Computed values

HSE06 on r2SCAN+rVV10 geometries predicts that the 180° wall between polar domains on the (31-40) plane of wurtzite SiC (IDB*, kink density 1 per 3.5 cells, wall displacement via kink migration, εxx = εyy = +4% with z along the polar axis) (remark: not checked against measurements; small changes of the gap are unreliable) has a theoretical band gap Eg (of a single domain, on the supercell's k-mesh) of 3.13 eV, a theoretical band gap Eg (with the walls, on the supercell's k-mesh) of 3.04 eV, a valence band maximum referenced to the monodomain VBM of 0.09 eV and a conduction-band edge shift relative to a single domain of 0.00 eV. HSE06 on r2SCAN+rVV10 geometries gives zinc-blende GaN co-doped with 2.08% Mg on the cation sublattice and 2.08% O on the anion sublattice (cell and ions relaxed to zero stress, single Ga47MgN47O SQS cell) (remark: this method missed its lab check) a theoretical band gap Eg (counting any defect levels) of 3.01 eV. GGA-PBEsol gives Sn-doped tetragonal ZrO2 (P42/nmc) with 25% of the cation sites substituted (cell and ions relaxed to zero stress, single Zr24Sn8O64 SQS cell) (remark: not checked against measurements; the tetragonal cell is distorted, and is tetragonal only on average) a theoretical band gap Eg (counting any defect levels) of 3.34 eV. HSE06 on r2SCAN+rVV10 geometries predicts that Y-doped rutile TiO2 with 1 Y replacing Ti and 1 interstitial H per 8 formula units (lowest-energy config. found, stress σ = 0, s.g. P1) (remark: not checked against measurements) has a theoretical band gap Eg of 3.79 eV.